Computed values

amorphous InGaZnO4 of low density (5.24 g/cm³), In atom (with a share of the trapped electrons; neighbours O at 2.09, 2.14 and 2.18 Å; nearest metal In at 2.90 Å; 3.9 Å from the defect) at an O vacancy holding one H (charge -1; as H on metal; the missing O was bonded to 2 Ga and 1 Zn; nearest metals Ga at 1.8 Å, Ga at 1.9 Å, Zn at 2.4 Å, Zn at 3.1 Å and Zn at 3.3 Å) by HSE06 ΔSCF on r²SCAN geometries (remark: not checked against measurements; a learned potential made the glass; metals trap two of the electrons, and in HSE06 such forms are almost never as stable as charge +1; without the cell's charged background, about 0.2 eV higher per unit of positive charge) -> core-level In 3d binding-energy shift (relative to its element's mean in the defect-free film) -0.59 eV